At the r²SCAN level, CdSe in F-43m, No. 216 (under (111)[1-10] shear, all other stress components relaxed) shows a linear-elastic shear modulus of 10.8 GPa.